Ca1 Co1 H6 K1 (F-43m)
functional: evGW0
computed E_gap: 3.75 eV

Au1 K3 Li2 (P4/nmm)
functional: r2SCAN, for the best-conducting or the mean polarisation
energy of the lowest-lying plasmon mode for the most conducting or the mean polarization: 4.62 eV

Ba3 Cl2 O5 Sc2 (I4/mmm)
functional: GW (G₀W₀@r2SCAN)
computed E_gap: 5.82 eV

Rb1 Se1 Tl1 (P21/m)
functional: DD-r2SCANH with spin-orbit coupling
computed E_gap: 2.37 eV

Ag2 Ba1 Bi2 (I4/mmm)
functional: r2SCAN
atomic volume: 29.7 Å³/atom

zinc diarsenide (Pna21)
functional: r2SCAN
net magnetization: 0.00 μ_B/atom

lithium metaborate (I-42d)
functional: r2SCAN
electron density-of-states effective mass: 0.537 m₀
electron effective mass in the lightest direction: 0.465 m₀
maximum directional electron effective mass: 0.58 m₀
energy separation to the next conduction band at the CBM: 1.03 eV
density of states effective mass of holes mdh: 4.676 m₀
lowest hole effective mass in any crystal direction: 1.616 m₀

Ge2 Rb2 Se5 (C2/c), temperature: 200
functional: r2SCAN+rVV10
lattice contribution to the c-axis thermal conductivity at 200 K from Boltzmann transport theory at the r2SCAN level: 0.35 W/m·K

In1 Mg1 Pd2 (Fm-3m)
functional: PBEsol
electrical resistivity at 300 K: 6.4 micro-ohm cm

Li1 O6 Ta1 W1 (P42nm)
functional: HSE06
computed E_gap: 3.25 eV

Hg1 O6 Sr1 Ti2 (Pmc21)
functional: r2SCAN
ε_inf: 5.95
minimum optical vibrational frequency: 56 cm^-1
maximum zone-center phonon frequency with LO-TO splitting: 799 cm^-1
maximum principal refractive index n_max: 2.51
maximum principal value of the titanium Born effective charge tensor: 6.57 e

Cl5 Cu6 Li3 (P4/mmm)
functional: r2SCAN
planar-surface αs: 69 %
second-largest principal plasma energy ħω_p as a fraction of the largest: 1